| compound | space group | method | remark | result |
|---|---|---|---|---|
| Pt2AuZn4 | R-3m | DFT (r2SCAN) | - | ρ 12.83 g/cc; energy relative to competing phases 44 meV per atom; crystal binding energy relative to isolated atoms 3.38 eV per atom; Fermi-level density of states 0.32 per eV per atom |
| NiIrSi | F-43m | DFT (r2SCAN) | - | ρ 11.50 g/cc; energy relative to competing phases -10 meV per atom; crystal binding energy relative to isolated atoms 6.04 eV per atom; Fermi-level density of states 0.39 per eV per atom |
| ilmenite-type MnGeO3 | R-3 | Boltzmann equation in r2SCAN+U | - | off-diagonal share of the phonon thermal conductivity at 300 K in an r2SCAN+U BTE calculation 3.00 %; r2SCAN+U average phonon linewidth-to-frequency ratio at 300 K 1.8 % |
| BaLaSb | I4/mmm | DFT (r2SCAN) | the magnetic order is undecided | maximum on-site magnetic moment 0.37 Bohr magnetons; μ_0M 0.08 T; absolute spin polarisation at the Fermi level 42 %; E(lowest non-FM order) − E(FM) 1 meV per magnetic atom |